Simulation summary

| crystal | symmetry | system | theory | volume per atom [Å3/atom] |
|---|---|---|---|---|
| VMnO₄ | Cmmm | - | PBEsol | 9.3 |
| Mo₂GaC MAX phase | P6₃/mmc | -2.4% biaxial strain in the (0001) plane | r²SCAN | 13.0 |